DFT results

Within HSE06, Zn2PH2F3 (space group Pmmn, no. 59) is found to have a theoretical band gap of 4.60 eV.
Within r2SCAN, Ca3Sc4O9 (space group R3, no. 146) is found to have a volume of 12.9 Å³/atom.